Computed values

fcc Cu(001) / Al-terminated L12 Al3Sc(001) junction, bottom layer named first, 13:5 surface-cell coincidence, residual strain ≤ 0.1%, close-packed rows at 15° to those of the preceding crystal
functional: LAK + Landauer transport
remark: the same calculation in r2SCAN missed its lab check on sharp joins of pure metals; an idealized interface
specific resistance: 1.76 fΩ m²
mean electron reflection probability (incident from the lower Cu): 70.5 %
mean electron reflection probability (incident from the upper Al3Sc): 43.6 %
Landauer conductance per area: 0.3245 ×10¹⁵ S/m²

Σ53 (950)[001] symmetric tilt grain boundary in fcc Cu
functional: LAK + Landauer transport
remark: the same calculation in r2SCAN missed its lab check
specific resistance: 0.142 fΩ m²
mean electron reflection probability: 14.1 %
Landauer conductance per area: 0.9940 ×10¹⁵ S/m²

the (023) twin boundary in C54 TiSi2, with a the shortest axis and c the longest
functional: LAK + Landauer transport
remark: the same calculation in r2SCAN missed its lab check on pure metals' clean boundaries
specific resistance: 2.01 fΩ m²
mean electron reflection probability: 54.8 %
Landauer conductance per area: 0.2721 ×10¹⁵ S/m²

NiAl(110) (CsCl-type) / TaN(111) (rock-salt, 15 atomic layers, Ta-terminated) / NiAl(110) (CsCl-type) stack, bottom-up layer order, 8:11:8 surface meshes in the common cell, largest strain 2.4%, in-plane misorientation of close-packed rows 8° between layers 1 and 2 and 8° between layers 2 and 3
functional: r2SCAN + Landauer transport
remark: this method missed its lab check on sharp joins of pure metals; an idealized interface; a layer is distorted or partly rebuilt; a lower structure may exist
specific resistance: 3.36 fΩ m²
mean electron reflection probability: 77.5 %
Landauer conductance per area: 0.2309 ×10¹⁵ S/m²

the Σ21 (111) twist grain boundary in fcc Al
functional: r2SCAN + Landauer transport
remark: this method missed its lab check
specific resistance: 0.273 fΩ m²
mean electron reflection probability: 27.6 %
Landauer conductance per area: 1.013 ×10¹⁵ S/m²

aluminum in place of iridium at an asymmetric 52.2° Σ75 (3 -4 0)/(2 -11 10) grain boundary in IrAl with the CsCl structure, antisites at 1.49 at./nm² in the lowest-energy distribution found
functional: r2SCAN + Landauer transport
remark: this method missed its lab check on pure metals' clean boundaries; may not be converged
specific resistance: 8.71 fΩ m²
mean electron reflection probability (incident from the (3 -4 0) grain): 72.8 %
mean electron reflection probability (incident from the (2 -11 10) grain): 73.0 %
Landauer conductance per area: 0.08369 ×10¹⁵ S/m²

33° (-7 7 -2)/(-5 5 -6) asymmetric grain boundary in θ-CuAl2
functional: r2SCAN + Landauer transport
remark: this method missed its lab check on pure metals' clean boundaries; may depend on the cell's size
specific resistance: 1.41 fΩ m²
mean electron reflection probability (incident from the (-7 7 -2) grain): 56.5 %
mean electron reflection probability (incident from the (-5 5 -6) grain): 58.3 %
Landauer conductance per area: 0.4067 ×10¹⁵ S/m²

Σ17 (530)[001] symmetric tilt grain boundary in bcc W
functional: LAK + Landauer transport
remark: the same calculation in r2SCAN missed its lab check
specific resistance: 1.77 fΩ m²
mean electron reflection probability: 56.6 %
Landauer conductance per area: 0.3188 ×10¹⁵ S/m²

molybdenum–iridium interface formed by joining the bcc Mo(110) and fcc Ir(111) surfaces, bottom layer named first, 11:12 surface-cell coincidence, residual strain ≤ 1.8%, close-packed rows at 13° to those of the preceding crystal
functional: PBEsol with spin–orbit coupling + Landauer transport
remark: the same calculation in r2SCAN missed its lab check; an idealized interface
specific resistance: 0.961 fΩ m²
mean electron reflection probability (incident from the lower Mo): 49.2 %
mean electron reflection probability (incident from the upper Ir): 66.7 %
Landauer conductance per area: 0.6027 ×10¹⁵ S/m²

fcc Ir(001) junction with an O areal density of 15.2 × 10¹⁸ m⁻² between the two Ir leads, stacking from bottom to top, close-packed rows parallel
functional: PBEsol + Landauer transport
remark: the same calculation in r2SCAN missed its lab check on sharp joins of pure metals; an idealized interface; a lower structure may exist
specific resistance: 0.861 fΩ m²
mean electron reflection probability: 63.7 %
Landauer conductance per area: 0.7401 ×10¹⁵ S/m²

bcc Mo(110) / D022 Al3Ti(112) junction, bottom-to-top order, commensurate at 12:3 surface unit cells, ≤0.8% strain, close-packed directions aligned
functional: PBEsol + Landauer transport
remark: the same calculation in r2SCAN missed its lab check on sharp joins of pure metals; an idealized interface
specific resistance: 1.70 fΩ m²
mean electron reflection probability (incident from the lower Mo): 73.3 %
mean electron reflection probability (incident from the upper Al3Ti): 36.9 %
Landauer conductance per area: 0.3247 ×10¹⁵ S/m²

the (20-21) twin boundary in WC-type WC
functional: PBEsol + Landauer transport
remark: the same calculation in r2SCAN missed its lab check on pure metals' clean boundaries
specific resistance: 9.27 fΩ m²
mean electron reflection probability: 74.0 %
Landauer conductance per area: 0.07984 ×10¹⁵ S/m²

fcc Rh(111)/bcc W(110)/fcc Rh(111) trilayer with a spacer 7 atomic planes thick, bottom layer first, near-coincidence cell with 6, 5 and 6 surface unit cells, strain no more than 2.6%, twist angles between neighbouring crystals' close-packed directions θ_1 = 19°, θ_2 = 19°, leads mutually twinned
functional: LAK + Landauer transport
remark: the same calculation in r2SCAN missed its lab check on sharp joins of pure metals; an idealized interface
specific resistance: 2.62 fΩ m²
mean electron reflection probability: 85.5 %
Landauer conductance per area: 0.3268 ×10¹⁵ S/m²

contact between the (111) face of face-centered cubic copper and the (001) face of RhSi in the B20 structure, bottom layer named first, 15:4 surface-cell coincidence, residual strain ≤ 2.4%, close-packed rows at 6° to those of the preceding crystal
functional: PBEsol + Landauer transport
remark: the same calculation in r2SCAN missed its lab check on sharp joins of pure metals; an idealized interface; sensitive to the cell, as the crystal has few channels
specific resistance: 14.5 fΩ m²
mean electron reflection probability (incident from the lower Cu): 95.6 %
mean electron reflection probability (incident from the upper RhSi): 46.7 %
Landauer conductance per area: 0.04901 ×10¹⁵ S/m²

C40 NbSi2(0001) / 4 atomic planes of hcp Ru(0001) / C40 NbSi2(0001) junction, bottom-to-top order, commensurate at 1:3:1 surface unit cells, ≤1.6% strain, close-packed directions aligned
functional: PBEsol + Landauer transport
remark: the same calculation in r2SCAN missed its lab check on sharp joins of pure metals; an idealized interface
specific resistance: 5.23 fΩ m²
mean electron reflection probability: 65.2 %
Landauer conductance per area: 0.1246 ×10¹⁵ S/m²

the asymmetric 52.2° grain boundary (3 -4 0)/(2 -11 10) (Σ75) in CsCl-type NiAl
functional: PBEsol + Landauer transport
remark: the same calculation in r2SCAN missed its lab check on pure metals' clean boundaries; may depend on the cell's size; a form of nearly equal energy has another resistance; may not be converged
specific resistance: 0.686 fΩ m²
mean electron reflection probability (incident from the (3 -4 0) grain): 41.3 %
mean electron reflection probability (incident from the (2 -11 10) grain): 41.7 %
Landauer conductance per area: 0.6049 ×10¹⁵ S/m²

N-terminated rock-salt TaN(111) / C54 TiSi2(001) junction, bottom-to-top sequence, commensurate at 7:3 surface unit cells, largest strain 0.3%, close-packed rows of consecutive crystals misoriented by 18°, indexed with a < b < c
functional: r2SCAN + Landauer transport
remark: this method missed its lab check on sharp joins of pure metals; an idealized interface
specific resistance: 3.49 fΩ m²
mean electron reflection probability (incident from the lower TaN): 87.4 %
mean electron reflection probability (incident from the upper TiSi2): 60.7 %
Landauer conductance per area: 0.2125 ×10¹⁵ S/m²

(113) twin–matrix interface in NiSi (structure type MnP)
functional: r2SCAN + Landauer transport
remark: this method missed its lab check on pure metals' clean boundaries
specific resistance: 2.15 fΩ m²
mean electron reflection probability: 54.9 %
Landauer conductance per area: 0.2554 ×10¹⁵ S/m²

hcp Ru(0001) / 4 atomic planes of fcc Al(111) / hcp Ru(0001) junction, listed bottom to top, strain ≤ 2.8%, close-packed rows parallel
functional: LAK + Landauer transport
remark: the same calculation in r2SCAN missed its lab check on sharp joins of pure metals; an idealized interface
specific resistance: 1.65 fΩ m²
mean electron reflection probability: 73.5 %
Landauer conductance per area: 0.4454 ×10¹⁵ S/m²

the fcc Rh(111) / 4 atomic planes of bcc Mo(110) / fcc Rh(111) junction, listed from the bottom up, matched at 6:5:6 surface cells, strained by up to 3%, each crystal's close-packed rows turned from the last one's by 19° then 19°, the two leads twinned
functional: r2SCAN + Landauer transport
remark: this method missed its lab check on sharp joins of pure metals; an idealized interface; it has moments that may be an artifact; a lower structure may exist
specific resistance: 1.62 fΩ m²
mean electron reflection probability: 78.4 %
Landauer conductance per area: 0.4846 ×10¹⁵ S/m²

Σ11 (441)/(-2-25)[1-10] asymmetric tilt grain boundary in CsCl-type RhAl
functional: LAK + Landauer transport
remark: the same calculation in r2SCAN missed its lab check on pure metals' clean boundaries
specific resistance: 5.41 fΩ m²
mean electron reflection probability (incident from the (441) grain): 68.5 %
mean electron reflection probability (incident from the (-2-25) grain): 69.5 %
Landauer conductance per area: 0.1275 ×10¹⁵ S/m²

CuAl(010)/F/CuAl(010) contact (C2/m leads, 7.4 F atoms/nm²), stacking from bottom to top, close-packed rows parallel
functional: PBEsol + Landauer transport
remark: the same calculation in r2SCAN missed its lab check on sharp joins of pure metals; an idealized interface; a lower structure may exist
specific resistance: 1.11 fΩ m²
mean electron reflection probability: 41.6 %
Landauer conductance per area: 0.3736 ×10¹⁵ S/m²

the asymmetric 35° grain boundary (4 -7 7)/(-8 -3 3) in D022 Al3Ti
functional: PBEsol + Landauer transport
remark: the same calculation in r2SCAN missed its lab check on pure metals' clean boundaries; a form of nearly equal energy has another resistance; without spin, though a magnetic state lies lower
specific resistance: 2.38 fΩ m²
mean electron reflection probability (incident from the (4 -7 7) grain): 55.0 %
mean electron reflection probability (incident from the (-8 -3 3) grain): 56.2 %
Landauer conductance per area: 0.2336 ×10¹⁵ S/m²

N-terminated rock-salt TaN(111) / Al-terminated θ-CuAl2(110) junction, bottom layer named first, 7:3 surface-cell coincidence, residual strain ≤ 1.6%, close-packed rows at 17° to those of the preceding crystal
functional: PBEsol + Landauer transport
remark: the same calculation in r2SCAN missed its lab check on sharp joins of pure metals; an idealized interface; may not be converged
specific resistance: 4.82 fΩ m²
mean electron reflection probability (incident from the lower TaN): 89.4 %
mean electron reflection probability (incident from the upper CuAl2): 80.6 %
Landauer conductance per area: 0.1763 ×10¹⁵ S/m²